First-principles data

With DD-PBE0 on HSE06 geometries, we obtain for Co on Si's site in 4H-SiC (P63mc) (4H polytype, charge 0, spin 1/2, on the hexagonal site of Si, about Cs symmetry, nucleus: C with 4 Si at 1.87 to 1.89 Å, 4.76 Å from the atom with the most spin) (remark: may be spin-contaminated) an isotropic HFCC for ¹³C of 6.55 MHz, a ¹³C anisotropic hyperfine parameter b (A∥ = a + 2b) of 1.01 MHz and a Voronoi atomic spin population ρ of 0.009 electrons.